Simulation summary

r2SCAN+rVV10 gives a slab model of the monoclinic ZrO2 (110) surface (P21/c, free-standing, 8 cation layers) (1-by-2 cell, both faces clean) (remark: not checked against measurements) an average net cation charge from Bader analysis in cation layer 1 from the surface, mean of both surfaces of 2.59 e, an average net cation charge from Bader analysis in cation layer 2 from the surface, mean of both surfaces of 2.65 e, an average net cation charge from Bader analysis in cation layer 3 from the surface, mean of both surfaces of 2.67 e and an average net cation charge from Bader analysis in cation layer 4 from the surface, mean of both surfaces of 2.67 e.